DFT results

[PBE0@PBE] SnGeN2 in Ima2, -3% biaxial strain in the (010) plane: calculated band gap = 1.73 eV
[GGA-PBEsol] BiRbNa2I6 in Fm-3m: V/N = 52.0 Å³ per atom
[GGA-PBEsol] cesium calcium tribromide (CsCaBr3) in P6_3/mmc: relative permittivity εr (electronic contribution, averaged over directions) = 3.054, static refractive index n(0) averaged over directions = 1.748, signed birefringence (nε − nω) = 0.016
[SevenNet-0 (machine-learned potential)] MoTi3Si2C6 in C2, -2% biaxial strain in the (001) plane: V/N = 11.9 Å³ per atom